Computed values

Ta6NbW3 in P21/m | r2SCAN | orbital-resolved DOS at E_F for Ta 5d (eV⁻¹ per Ta atom): 0.80 | orbital-resolved DOS at E_F for Nb 4d (eV⁻¹ per Nb atom): 1.01 | orbital-resolved DOS at E_F for W 5d (eV⁻¹ per W atom): 0.75
V3MnRu4 in R-3m, no. 166 | r2SCAN | orbital-resolved DOS at E_F for V 3d (eV⁻¹ per V atom): 0.97 | orbital-resolved DOS at E_F for Mn 3d (eV⁻¹ per Mn atom): 0.18 | orbital-resolved DOS at E_F for Ru 4d (eV⁻¹ per Ru atom): 0.29
La2AgZn4Ge3 in P-4m2 | r2SCAN | orbital-resolved DOS at E_F for La 5d (eV⁻¹ per La atom): 0.45 | orbital-resolved DOS at E_F for La 4f (eV⁻¹ per La atom): 0.062 | orbital-resolved DOS at E_F for Ag 4d (eV⁻¹ per Ag atom): 0.035 | orbital-resolved DOS at E_F for Zn 3d (eV⁻¹ per Zn atom): 0.006 | orbital-resolved DOS at E_F for Ge 4s (eV⁻¹ per Ge atom): 0.020 | orbital-resolved DOS at E_F for Ge 4p (eV⁻¹ per Ge atom): 0.13
Sc2Pt3In in P-3m1, no. 164 | r2SCAN | orbital-resolved DOS at E_F for Sc 3d (eV⁻¹ per Sc atom): 0.45 | orbital-resolved DOS at E_F for Pt 5d (eV⁻¹ per Pt atom): 0.28 | orbital-resolved DOS at E_F for In 5s (eV⁻¹ per In atom): 0.074 | orbital-resolved DOS at E_F for In 5p (eV⁻¹ per In atom): 0.40